Calculated properties

Compound; Symmetry; Case; Functional; Maximum p-type power factor at 900 K (τ = 10 fs) [μW/(cm K²)]; Maximum p-type power factor along the best axis at 900 K (τ = 10 fs) [μW/(cm K²)]; p-type power factor anisotropy at 900 K (best-axis peak over worst-axis value at the same doping)
Bi3O12SbW2; No. 1; temperature: 900, doping: 19; DFT-r2SCAN; 6.6; 14.5; 8.2